With RPBE, we obtain for the methanol/Ni(111) adsorption system with a clean substrate surface (coverage 1.20 per nm², intact) a minimum O-Ni distance between adsorbate O and surface Ni of 2.30 angstrom.